- LN-type zinc metatitanate, +2.4% uniaxial strain along [0001]: rigid-ion Morse (force field) E(ε) − E(0) 5.418 meV atom⁻¹, longitudinal stress in uniaxial tension (+) or compression (−) 7.165 GPa
- Ba2Ga3Al4Ge [P-4m2], +3% biaxial strain in the (001) plane: DFT (PBEsol) (remark: doubtful) E(ε) − E(0) 12.31 meV atom⁻¹
- Pb2CdSnS4 [P4mm, tetragonal], +0.5% biaxial strain in the (001) plane: PET-OMat-S (machine-learned potential) E(ε) − E(0) 0.484 meV atom⁻¹, average in-plane stress (σ_xx + σ_yy)/2 (tensile > 0) 0.608 GPa
- Mn3Sn [P63/mmc, hexagonal], +1.2% shear strain between [0001] and [1-100]: r2SCAN meta-GGA (remark: doubtful) E(ε) − E(0) 0.453 meV atom⁻¹, stress in shear 0.731 GPa
- W3MoCu2Al10 [P4/mmm, tetragonal], -1% biaxial strain in the (001) plane: r2SCAN meta-GGA E(ε) − E(0) 3.774 meV atom⁻¹, average in-plane stress (σ_xx + σ_yy)/2 (tensile > 0) -4.137 GPa
- Sc5InN6 [P4/mmm, tetragonal], -3% biaxial strain in the (001) plane: DFT (PBEsol) E(ε) − E(0) 32.19 meV atom⁻¹, average in-plane stress (σ_xx + σ_yy)/2 (tensile > 0) -16.13 GPa
- V6WFe [Amm2, orthorhombic], +1% biaxial strain in the (001) plane, other dimensions held: SevenNet-l3i5 (machine-learned potential) E(ε) − E(0) 3.369 meV atom⁻¹, average in-plane stress (σ_xx + σ_yy)/2 (tensile > 0) 3.930 GPa
- BaTiS4 [C2/c], +2% biaxial strain in the (100) plane, other dimensions held: r2SCAN meta-GGA E(ε) − E(0) 5.794 meV atom⁻¹, average in-plane stress (σ_xx + σ_yy)/2 (tensile > 0) 1.717 GPa
- LaRh2O6 [P-31m, trigonal], -2.4% biaxial strain in the (10-10) plane: MACE-MPA-0 (machine-learned potential) E(ε) − E(0) 9.243 meV atom⁻¹, average in-plane stress (σ_xx + σ_yy)/2 (tensile > 0) -4.513 GPa
- Mo2Al3 [I4/mmm, tetragonal], -2.4% biaxial strain in the (001) plane: DFT (PBEsol) (remark: doubtful) E(ε) − E(0) 11.91 meV atom⁻¹
- Hf2Ge [I4/mcm, tetragonal], +3% uniaxial strain along [110], other dimensions held: vdW-DF3-opt1 (remark: doubtful) E(ε) − E(0) 11.51 meV atom⁻¹
- NiFe2Se4 [C2/m, monoclinic], -2.25% biaxial strain in the (001) plane, other dimensions held: PET-OMat-S (machine-learned potential) E(ε) − E(0) 11.61 meV atom⁻¹, average in-plane stress (σ_xx + σ_yy)/2 (tensile > 0) -5.074 GPa
- Pt2Co3Ni2Al7 [P2/m, monoclinic], +4.5% shear strain between [010] and [100]: SevenNet-l3i5 (machine-learned potential) E(ε) − E(0) 6.190 meV atom⁻¹, stress in shear 3.507 GPa
- CaWMnP2 [I-4m2, tetragonal], +1% uniaxial strain along [100]: r2SCAN meta-GGA (remark: doubtful) E(ε) − E(0) 0.354 meV atom⁻¹, longitudinal stress in uniaxial tension (+) or compression (−) 0.672 GPa
- Rh3Zn2Sb [P-3m1, trigonal], -2.4% uniaxial strain along [11-20], other dimensions held: r2SCAN meta-GGA (remark: doubtful) E(ε) − E(0) 7.997 meV atom⁻¹
- α-silver gallium oxide, -0.8% uniaxial strain along [0001]: CHGNet 0.3.0 (machine-learned potential) E(ε) − E(0) 0.730 meV atom⁻¹, longitudinal stress in uniaxial tension (+) or compression (−) -2.458 GPa
- YZnAl [P63/mmc, hexagonal], -1.2% biaxial strain in the (0001) plane: DFT (PBEsol) E(ε) − E(0) 2.692 meV atom⁻¹, average in-plane stress (σ_xx + σ_yy)/2 (tensile > 0) -1.935 GPa
- Mo2As3 [C2/m, monoclinic], -0.8% biaxial strain in the (001) plane: PET-MAD-S 1.6 (machine-learned potential) E(ε) − E(0) 1.524 meV atom⁻¹, average in-plane stress (σ_xx + σ_yy)/2 (tensile > 0) -1.720 GPa
- NbAu2 [P6/mmm, hexagonal], +3% biaxial strain in the (0001) plane: revTPSS E(ε) − E(0) 39.66 meV atom⁻¹, average in-plane stress (σ_xx + σ_yy)/2 (tensile > 0) 11.99 GPa
- Sn4Si9C [Cm], +1.6% uniaxial strain along [001]: DFT (PBEsol) E(ε) − E(0) 2.394 meV atom⁻¹, longitudinal stress in uniaxial tension (+) or compression (−) 2.239 GPa
- ZrGeO4 (zirconium germanate) [P4/nbm, tetragonal], -1% biaxial strain in the (001) plane: PET-OMAD-S (machine-learned potential) E(ε) − E(0) 2.729 meV atom⁻¹, average in-plane stress (σ_xx + σ_yy)/2 (tensile > 0) -4.330 GPa
- S (sulfur) [Pnnm, orthorhombic], -1.5% biaxial strain in the (001) plane: rev-vdW-DF2 E(ε) − E(0) 1.153 meV atom⁻¹, average in-plane stress (σ_xx + σ_yy)/2 (tensile > 0) -0.427 GPa
- Fe2PtPd4Ni5 [Pm, monoclinic], +0.75% biaxial strain in the (001) plane: MACE-MPA-0 (machine-learned potential) E(ε) − E(0) 1.347 meV atom⁻¹, average in-plane stress (σ_xx + σ_yy)/2 (tensile > 0) 2.171 GPa
- Y2Co6Al3B [P-6m2, hexagonal], -3% uniaxial strain along [0001]: MACE-MPA-0 (machine-learned potential) E(ε) − E(0) 6.213 meV atom⁻¹, longitudinal stress in uniaxial tension (+) or compression (−) -4.706 GPa